First-principles data

When solid Ru(C11H16)(acac)2 (C11H16 has SMILES CC1=CCC2CC1CC=C2C) (molecular crystal in the C2/c structure, primitive cell of 4 formula units) is calculated with rev-vdW-DF2, the mean Ru-O bond length is 2.073 Å, the mean Ru-C bond length is 2.210 Å, the shortest intermolecular C-H contact is 2.70 Å, the shortest intermolecular H-H contact is 2.14 Å and the shortest intermolecular C-C contact is 3.46 Å.